[DFT-r2SCAN] GaN, complex formed by gallium-site iron and nitrogen-site sulfur, lowest-energy configuration for each charge state (remark: not checked against measurements): relaxation volume ΔV_rel of the +1 charge state, Fermi energy at the valence band edge = 13.3 Å3, ΔV_rel (q = +1, EF = EC) = 19.0 Å3, rate of change of the formation energy with equibiaxial tensile strain in (001), charge +1, Fermi level at the top of the valence band = -301 meV/%, strain coefficient of the formation energy for uniaxial stress along [100], tension positive, charge state q = +1, EF = VBM = -102 meV/%